{"formula": "Rb₂KCs₃Cl₃Br₃", "sg": "Cmm2", "case": "(010) in-plane biaxial strain of +3.6%", "xc": "DFT-PBE", "a-axis length [Å]": 6.115, "b [Å]": 17.18, "c [Å]": 8.684, "theoretical density [g/cm³]": 3.477, "mean nearest-neighbour distance [Å]": 3.525, "shortest Rb–neighbor distance in the first coordination shell [Å]": 3.488}
{"formula": "Mg2ZnHgSTe3", "sg": "Pmm2", "case": "+1% biaxial strain in the (001) plane", "xc": "DFT-r2SCAN", "a-axis length [Å]": 4.418, "b [Å]": 9.026, "c [Å]": 6.017, "theoretical density [g/cm³]": 5.048, "mean nearest-neighbour distance [Å]": 2.601, "shortest Zn–neighbor distance in the first coordination shell [Å]": 2.511}